DFT-r2SCAN predicts that SrNiIrCu (R3m) has a permittivity at 633 nm (ε1) of 5.6 and a permittivity at 633 nm (ε2) of 20.